DFT results

With scalar-relativistic r2SCAN, we obtain for an isolated pair of neutral Tc and Ru atoms (lowest electronic state found, classical scattering by the repulsive part of the potential, by centre-of-mass energy) (remark: not checked against measurements) a momentum transfer cross-section σmt at a collision energy of 100 eV of 4.38 Å², a momentum transfer cross-section σmt at a collision energy of 300 eV of 2.98 Å², a momentum transfer cross-section σmt at a collision energy of 1000 eV of 1.77 Å² and a momentum transfer cross-section σmt at a collision energy of 3000 eV of 0.955 Å².
Calculations on gaseous RhCp(SMe2) (name: (cyclopentadienyl)(dimethyl sulfide)rhodium) with ωB97M-V//ωB97X-D3(BJ) yield a Rh 4d character of the excess-electron orbital in the relaxed anion of 55 %, a C 2p character of the excess-electron orbital in the relaxed anion of 24 %, a Rh 5s character of the excess-electron orbital in the relaxed anion of 8 %, a S 3p character of the excess-electron orbital in the relaxed anion of 7 %, an excess-electron orbital weight outside the occupied free-atom shells (relaxed anion) of 4 % and a r_rms of the extra electron's orbital in the relaxed anion of 1.9 Å.